Computed values

With r²SCAN+SOC, we obtain for CsRbLiAlH6 (P3m1, trigonal) an E_form of -0.37 eV/atom.

Calculations on Ta2AlC (R3m) (on the lattice of Ta2InC) with GGA-PBEsol (remark: without LO-TO splitting) yield a highest phonon wavenumber at q = 0 (without LO–TO splitting) of 634 cm^-1.

Calculations on Mg2SiO4 (P-3m1, trigonal) (+3.6% strain along the [11-20] axis, no transverse cell relaxation) with r²SCAN yield a strain energy of 7.050 meV per atom and a uniaxial normal stress (compression negative) of 5.678 GPa.

With HSE06, we obtain for RbK2InCl4 (P2/m, monoclinic) (+1.5% biaxial strain parallel to (001), zero out-of-plane strain) a calculated electronic band gap of 4.34 eV.

Calculations on Cd2ZnSSe2 (P3m1) with MACE-MPA-0 (machine-learned potential) yield a V/N of 26.7 Å3/atom.

With MACE-MPA-0 (machine-learned potential), we obtain for Mg3RhGa2 (Immm, orthorhombic) (+2% strain along the [100] axis, no transverse cell relaxation) (remark: doubtful: it relaxed to a cell whose proportions differ from the given one's by over 8%) a lowest zone-center optical phonon frequency (negative if imaginary) of 70.20 cm^-1.

Calculations on pyrochlore Lu2V2O7 (at 3 GPa) with HSE06 yield a net magnetic moment μ of 0.18 Bohr magnetons per atom. When Lu2V2O7 (pyrochlore, Fd-3m) at ambient pressure is measured, the saturation moment per atom is 0.169 μB (4.2 K).

With GGA-PBEsol, we obtain for CN (Pnnm, orthorhombic) (-0.5% strain applied along the [010] axis) a V/N of 6.1 Å3/atom.